First-principles data

crystal, method, self-trapping energy [eV], hopping barrier [eV], optical depth [eV]
a hole in rutile SnO2 at strains of −0.8% and 0%, PBEsol with a tuned U, 0.142, 0.392, 1.51
hole carrier in the corundum phase of In2O3 with applied lattice strains of +2% and −1%, PBEsol+U, 1.07, 0.452, 2.44
a hole in MgO at strains of −2.5% and +2%, PBEsol with a tuned U, 0.196, 0.403, 1.78
a hole in corundum Ga2O3 at strains of +1% and −2%, PBEsol+U, 0.975, 0.497, 2.70